[DFT-LDA] TiTaN (P4/mmm, no. 123): density of states within about 0.2 eV of the Fermi level = 0.365 states/eV per atom, mean Fermi velocity = 3.887 10⁵ m/s
[optB88-vdW] ordered HfTe0.5Se0.5 (Pc, no. 7): computed band gap = 0.00 eV
[GGA-PBEsol] Ca3Ag2Si (P4/mmm): formation energy = -0.32 eV per atom
[SCAN] HfNb2Te6 (P-31m, no. 162) (remark: doubtful: it includes the strain energy of another functional's geometry): formation energy = -0.55 eV per atom
[GGA-PBEsol] LaBi2O4Br (P4/mmm), on the lattice of YBi2O4Br: computed smallest direct gap = 1.715 eV
[HISS] NbTe (P6_3/mmc, no. 194): volume = 20.9 Å³ per atom
[DD-PBE0] CO2 (R-3m, no. 166), at 3 GPa: computed smallest direct gap = 12.76 eV
[r2SCAN+rVV10] Li2TlAsSe4 (I-42m, no. 121): electron effective mass = 0.99 electron masses